Simulation summary

With GFN1-xTB (tight binding), we obtain for ordered Ga₀.₇₅Al₀.₂₅N in Cm, No. 8 (uniaxial strain ∥ [001]: -1.2%) an energy relative to the unstrained cell of 0.831 meV/atom and a uniaxial stress, positive in tension of -1.726 GPa.
Calculations on Ta₂VC₃ in P3̄m1, No. 164 (-2.4% strain along [0001], no Poisson relaxation) with MACE-MPA-0 (machine-learned potential) yield an energy relative to the unstrained cell of 10.69 meV/atom and a uniaxial stress, positive in tension of -13.86 GPa.